{"formula": "perovskite CaTiO3 with 1 Mg for Ti and 2 Nb for Ti in 8 formula units", "case": "lowest arrangement found, stress-free, space group P1, pseudocubic axes a ≤ b ≤ c", "xc": "LDA", "remark": "not checked against measurements", "lattice constant a [Å]": 3.785, "lattice constant b [Å]": 3.801, "lattice constant c [Å]": 3.816, "volume per formula unit [Å³]": 54.87, "mean bond angle at the anions that join octahedra [degrees]": 151.2, "largest deviation of a cell angle from 90° [degrees]": 1.6}
{"formula": "Y-doped layered hexagonal AlN (33.3% of cation sites, layers held flat)", "case": "clamped to the wurtzite phase's (0001) plane at 0% biaxial strain, one quasi-random Al32Y16N48 cell", "xc": "r2SCAN", "remark": "not checked against measurements", "lattice constant a [Å]": 3.350, "lattice constant c [Å]": 4.953}
{"formula": "GaN:Sr,Sn (12.5 and 12.5 cat%, respectively), layered hexagonal structure with the layers fixed flat", "case": "stress-free, one quasi-random Ga36Sr6Sn6N48 cell", "xc": "r2SCAN", "remark": "not checked against measurements", "lattice constant a [Å]": 3.464, "lattice constant c [Å]": 4.872}
{"formula": "perovskite SrTiO3 with 2 Bi for Sr and 2 Sc for Ti in 8 formula units", "case": "one quasi-random cell, stress-free, space group Cc, pseudocubic axes a ≤ b ≤ c", "xc": "r2SCAN+rVV10", "remark": "not checked against measurements", "lattice constant a [Å]": 3.904, "lattice constant b [Å]": 3.967, "lattice constant c [Å]": 3.967, "volume per formula unit [Å³]": 61.43, "mean bond angle at the anions that join octahedra [degrees]": 162.7, "largest deviation of a cell angle from 90° [degrees]": 0.3}
{"formula": "wurtzite ZnS with 50% Cd on the cation sublattice", "case": "stress-free, one quasi-random Zn24Cd24S48 cell", "xc": "r2SCAN", "remark": "not checked against measurements", "lattice constant a [Å]": 3.982, "lattice constant c [Å]": 6.502}
{"formula": "sphalerite-structure GaN:(Mg,Ge) with 25 at.% Mg and 25 at.% Ge relative to all cations", "case": "stress-free, one quasi-random Ga24Mg12Ge12N48 cell", "xc": "r2SCAN", "remark": "not checked against measurements", "lattice constant a [Å]": 4.530}
{"formula": "TiO2:Mg (rutile, 1 Mg_Ti + 1 V_O in 8 f.u.)", "case": "lowest arrangement found, (101) film clamped to the lattice of MoO2, space group P1, the ideal rutile cell's axes", "xc": "r2SCAN+rVV10", "remark": "not checked against measurements; for one orientation of the dopants; the film keeps a shear from its dopants' order", "lattice constant a [Å]": 4.620, "lattice constant b [Å]": 4.849, "lattice constant c [Å]": 2.951}
{"formula": "AlN:Be,Ge (25 and 25 cat%, respectively), layered hexagonal structure with the layers fixed flat", "case": "stress-free, one quasi-random Al24Be12Ge12N48 cell", "xc": "PBEsol", "remark": "not checked against measurements", "lattice constant a [Å]": 3.186, "lattice constant c [Å]": 4.384}
{"formula": "cubic rocksalt (B1) ZnO with sodium and indium substituting 4.17% and 4.17% of the cations, respectively", "case": "stress-free, one quasi-random Zn44Na2In2O48 cell", "xc": "PBEsol", "remark": "not checked against measurements", "lattice constant a [Å]": 4.292}
{"formula": "AlN:Li,Hf (8.33 and 16.7 cat%, respectively), layered hexagonal structure with the layers fixed flat", "case": "stress-free, one quasi-random Al36Hf8Li4N48 cell", "xc": "PBEsol", "remark": "not checked against measurements", "lattice constant a [Å]": 3.400, "lattice constant c [Å]": 4.221}
{"formula": "cubic rocksalt (B1) GaN with lithium and hafnium substituting 12.5% and 25% of the cations, respectively", "case": "stress-free, one quasi-random Ga30Hf12Li6N48 cell", "xc": "PBEsol", "remark": "not checked against measurements", "lattice constant a [Å]": 4.373}
{"formula": "C-doped BaZrO3 perovskite (1 C replacing Zr per 8 f.u.)", "case": "stress-free, space group Cm, pseudocubic axes a ≤ b ≤ c", "xc": "LDA", "remark": "not checked against measurements", "lattice constant a [Å]": 4.134, "lattice constant b [Å]": 4.146, "lattice constant c [Å]": 4.146, "volume per formula unit [Å³]": 71.03, "mean bond angle at the anions that join octahedra [degrees]": 166.4, "largest deviation of a cell angle from 90° [degrees]": 0.7}